First-principles data

Within DFT (LDA), a substitutional iron impurity at the beryllium site (Fe_Be) in CuBe [Pm-3m] (1 in every 16 substituted) is found to have an average DOS within approximately ±0.4 eV of the Fermi level of 0.303 states/eV per atom, a net spin magnetic moment per cell of 0.053 μ_B, a largest atomic spin magnetic moment of 0.073 μ_B and a degree of spin polarisation around EF of -20.51 %. Within DFT-HSE06, a neutral titanium antisite on the tin site (Ti_Sn) in SnCuTi2 [P4/mmm] (32-atom supercell) is found to have an average DOS within approximately ±0.4 eV of the Fermi level of 0.741 states/eV per atom. NiCo2Pt12 [I4/m] was studied in DFT-r2SCAN, where its average DOS within approximately ±0.4 eV of the Fermi level equals 1.020 states/eV per atom, its degree of spin polarisation around EF equals -28.25 %, its largest atomic spin magnetic moment equals 2.250 μ_B and its mixing energy relative to Pt4Ni and Pt4Co in the I4/m structure equals -3.607 meV per atom. Within vdW-DF2, Bi substituting for Si in Ti2SiN [P63/mmc] (1 in 8) is found to have an average DOS within approximately ±0.4 eV of the Fermi level of 0.551 states/eV per atom. A substitutional copper impurity at the iron site (Cu_Fe) in WFeBa2O6 [Fm-3m] (1 in every 4 substituted) was studied in DFT-r2SCAN (remark: doubtful: the run may have ended in a false, metastable or unconverged electronic or spin state), where its average DOS within approximately ±0.4 eV of the Fermi level equals 0.230 states/eV per atom and its degree of spin polarisation around EF equals -91.82 %. Within r2SCAN+SOC, a substitutional antimony impurity at the tin site (Sb_Sn) in NiAs-type CuSn [P63/mmc] (1 in every 16 substituted) is found to have an average DOS within approximately ±0.4 eV of the Fermi level of 0.312 states/eV per atom. Within DFT-HSE06, a neutral zinc antisite on the nickel site (Zn_Ni) in ZnNi2Sc [P4/mmm] (32-atom supercell) is found to have an average DOS within approximately ±0.4 eV of the Fermi level of 0.291 states/eV per atom. Pb substituting for Zr (site 4 of 4) in Zr5Te6 [P-3m1] (1 in 15) was studied in DFT-PBEsol, where its average DOS within approximately ±0.4 eV of the Fermi level equals 0.596 states/eV per atom. Within DFT-HSE06, a substitutional antimony impurity at the phosphorus site (Sb_P) in Pt5MgP [P4/mmm] (1 in every 4 substituted) is found to have an average DOS within approximately ±0.4 eV of the Fermi level of 0.315 states/eV per atom. A substitutional titanium impurity at the zirconium site (Ti_Zr) (next to 3 Mg, 3 Sc and 6 Zr) in Zr2ScMg3 [C2/m] (1 in every 12 substituted) was studied in DFT-PBEsol, where its average DOS within approximately ±0.4 eV of the Fermi level equals 0.921 states/eV per atom. A neutral missing strontium atom (v_Sr) in SrBa3 [Cmcm] (32-atom supercell) was studied in DFT-HSE06, where its average DOS within approximately ±0.4 eV of the Fermi level equals 1.290 states/eV per atom. A substitutional rhodium impurity at the palladium site (Rh_Pd) (4-fold site) in Pd2Si [P31m] (1 in every 18 substituted) was studied in DFT-HSE06, where its average DOS within approximately ±0.4 eV of the Fermi level equals 0.210 states/eV per atom. Within DFT-HSE06, InHfSc2 [P4/mmm] is found to have an average DOS within approximately ±0.4 eV of the Fermi level of 0.745 states/eV per atom. Within DFT-PBEsol, a substitutional bismuth impurity at the silicon site (Bi_Si) (next to 1 Co, 7 Sc and 1 Si) in CoSc2Si2 [C2/m] (12.5% Bi doping) is found to have an average DOS within approximately ±0.4 eV of the Fermi level of 0.673 states/eV per atom. Within DFT-r2SCAN, a neutral O vacancy (site 3 of 4) in V3SnO8 [P2] (24-atom cell) is found to have an average DOS within approximately ±0.4 eV of the Fermi level of 0.263 states/eV per atom, a degree of spin polarisation around EF of 99.82 %, a net spin magnetic moment per cell of 8 μ_B and a largest atomic spin magnetic moment of 1.556 μ_B. Te substituting for Se in TaMoS3Se [R3m] (1 in 4) was studied in rVV10, where its average DOS within approximately ±0.4 eV of the Fermi level equals 0.397 states/eV per atom. Within vdW-DF-cx, Hf2Zr3C2N3 [R3m] (remark: doubtful) is found to have an average DOS within approximately ±0.4 eV of the Fermi level of 0.223 states/eV per atom. Within DFT-r2SCAN, Ga3CuAu4La2 [P-4m2] is found to have an average DOS within approximately ±0.4 eV of the Fermi level of 0.521 states/eV per atom. A substitutional lanthanum impurity at the tantalum site (La_Ta) in A15 AuTa3 (1 in every 24 substituted) was studied in DFT-HSE06, where its average DOS within approximately ±0.4 eV of the Fermi level equals 0.791 states/eV per atom. A substitutional nickel impurity at the iron site (Ni_Fe) in Al6Fe [Cmcm] (1 in every 4 substituted) was studied in DFT-r2SCAN, where its average DOS within approximately ±0.4 eV of the Fermi level equals 0.355 states/eV per atom. Within rVV10, a neutral missing hafnium atom (Va_Hf) (site 2 of 2) in VZrHf2Se8 [P2/m] (24-atom supercell) (remark: doubtful: this method may have relaxed the cell to another structure than the given one) is found to have an average DOS within approximately ±0.4 eV of the Fermi level of 0.664 states/eV per atom, a degree of spin polarisation around EF of 30.80 %, a net spin magnetic moment per cell of 1.956 μ_B and a largest atomic spin magnetic moment of 1.239 μ_B. Pt3Ir3Ti2 [Pmmm] was studied in DFT-r2SCAN, where its average DOS within approximately ±0.4 eV of the Fermi level equals 0.453 states/eV per atom. Within DFT-r2SCAN, Al2GaRu3 [Cmmm] is found to have an average DOS within approximately ±0.4 eV of the Fermi level of 0.730 states/eV per atom. A neutral missing zirconium atom (v_Zr) (site 2 of 3) in TiZr7N8 [P4/mmm] (32-atom supercell) was studied in DFT-HSE06, where its average DOS within approximately ±0.4 eV of the Fermi level equals 0.280 states/eV per atom.